[r2SCAN meta-GGA] CaTbPd2P2 (10-14) [P63/mmc]: work function = 3.91 eV
[r2SCAN meta-GGA] γ-MoNi3 (001), no spin: work function = 4.88 eV
[r2SCAN meta-GGA] La3ScNi3Pt [Pmm2]: net magnetic moment = 0.00 μB/atom
[r2SCAN+rVV10] Pb3Se2S [Pmmn]: density = 8.01 g/cm³, energy above competing phases = 5 meV/atom, cohesive energy = 3.63 eV/atom